Simulation summary

formula & symmetry & case & theory & remark & result \\
\hline
monoclinic La₁₆Ni₇CoO₃₂ & P2/m & - & r²SCAN+U & - & modulus of elasticity in shear 53 GPa; E-modulus 140 GPa \\
Rb2Hf2O5 & C2/m & - & r²SCAN & - & cell volume per atom 19.1 A^3/atom \\
trigonal NaLa₂NS₂ & P3̄m1 & - & r²SCAN & - & cell volume per atom 22.8 A^3/atom \\
orthorhombic Y₂PtSi₆ & Cmce & - & r²SCAN & - & ρ 5.47 g cm⁻³; decomposition energy (negative if stable) 27 meV per atom; E_coh 5.36 eV per atom; total DOS at the Fermi energy 0.16 per eV per atom \\
tetragonal HgZn₄S₅ & I4̄ & - & r²SCAN & - & ρ 5.00 g cm⁻³; decomposition energy (negative if stable) 13 meV per atom; E_coh 2.92 eV per atom \\
trigonal TiVMo & P3m1 & (112̄0) facet & r²SCAN & - & surface energy γ 2.40 J/m2 \\
tetragonal MgCdZn₂S₄ & I4̄ & substitutional P on the S site (PS) & r²SCAN, against HSE06's band edges & - & donor ionization energy ΔED from the conduction band edge 2.53 eV; dopant acceptor ionization energy EA − EV 1.27 eV; depth ΔE of the deepest defect level from the closer of Ec and Ev 1.27 eV \\
orthorhombic MgScO(BO₃) & Pmc2₁ & - & r²SCAN & - & cell volume per atom 10.2 A^3/atom \\
trigonal AgZn₂ScO₄ & P3̄m1 & - & HSE & - & computed band gap Eg 2.82 eV \\
cubic ScZr₃C₄ & Pm3̄m & - & r²SCAN & - & ρ 5.87 g cm⁻³; decomposition energy (negative if stable) 55 meV per atom; E_coh 7.29 eV per atom; total DOS at the Fermi energy 0.28 per eV per atom \\
tetragonal In₂GeTe & P4̄m2 & - & HSE & - & computed smallest direct gap 0.50 eV \\
hexagonal Cs₅Ir₁₄O₂₈ & P6̄ & - & r²SCAN & - & bulk modulus 47 GPa \\
orthorhombic NiPt₃Si & Pmma & - & r²SCAN & the magnetic order is undecided & total magnetic moment per atom 0.06 Bohr magnetons per atom \\
rhombohedral CdSnP₂ & R3m & - & r²SCAN+rVV10 & - & total magnetic moment per atom 0.00 Bohr magnetons per atom \\
Ta4FeSi & P4/mcc & (110) surface & r²SCAN & - & surface energy γ 2.90 J/m2 \\
orthorhombic MnFe₄Co₂Al & Pmma & - & r²SCAN & - & total magnetic moment per atom 0.00 Bohr magnetons per atom \\
rhombohedral AgPaO₃ & R3̄c & - & r²SCAN & - & ρ 8.67 g cm⁻³; E_coh 6.28 eV per atom \\
Zn2Ni3O8 & C2/m & neutral O vacancy & r²SCAN+U & - & vacancy-induced Δμ_tot 0.00 μ_B \\
tetragonal CeB₂C₂ & P4/mbm & - & r²SCAN & - & ρ 5.61 g cm⁻³; decomposition energy (negative if stable) -38 meV per atom; E_coh 6.83 eV per atom; total DOS at the Fermi energy 0.38 per eV per atom \\
PbAsO2I & Cc & (010) surface, against: water & r²SCAN+rVV10 & - & ionisation potential from a semi-local functional 6.27 eV; electron affinity at the semilocal level 4.03 eV \\
monoclinic ScNbFeAl₃ & Cm & - & r²SCAN & - & bulk modulus 125 GPa \\
orthorhombic Sr₃Zn₂Sn₂ & Immm & (001) facet & r²SCAN & on (001), N next to Sr, H to Sn and Sr & r2SCAN activation energy for dissociation of adsorbed NH₃ 0.97 eV; dissociative adsorption barrier of gas-phase NH₃ (r2SCAN) 0.31 eV; transition-state energy ETS for dissociative adsorption of NH₃ (r²SCAN) 0.31 eV \\
BaSi2O5 & Pnma & - & r²SCAN & - & mean surface energy of the equilibrium morphology 0.90 J/m2; dominant facet family's share of the equilibrium crystal shape (ECS) area 51 %; flatness of the crystal's equilibrium form 1.99; crystal elongation from the Wulff construction 1.13; sphericity of the Wulff shape 0.82; energy of formation for a particle 5 nanometres in size -3.052 eV per atom \\
tetragonal Mg₃ZnO₄ & I4/mmm & - & r²SCAN & - & modulus of elasticity in shear 118 GPa; E-modulus 288 GPa \\
monoclinic Zn₂P₂Se₆ & C2/m & - & the study of doping limits (r²SCAN+rVV10, against HSE06's band edges) & - & depth of the n-type pinning level below the bottom of the conduction band 1.14 eV; p-type Fermi level limit above Ev 0.00 eV \\
rhombohedral CuZn₆Be₆InS₁₄ & R3 & - & r²SCANh & - & computed band gap Eg 2.77 eV \\
rhombohedral Ra₃Mo₂O₉ & R3̄c & - & HSE & - & cell volume per atom 15.7 A^3/atom \\
hexagonal Mo₂ZnN & P6₃/mmc & - & GGA-PBEsol & - & computed band gap Eg 0.00 eV \\
tetragonal KSr₂Ni₅Ge₅ & P4/nmm & - & GGA-PBEsol & - & heat of formation -0.46 eV per atom \\
CuPtO3 & P-1 & - & r²SCAN+U & - & total magnetic moment per atom 0.00 Bohr magnetons per atom \\
rhombohedral KNa₂LaPd₆B₂ & R3̄m & - & r²SCAN & - & modulus of elasticity in shear 11 GPa; E-modulus 29 GPa \\
NaAl7Cr7Sb8TeO48 & Cmm2 & - & r²SCAN+U & - & bulk modulus 219 GPa \\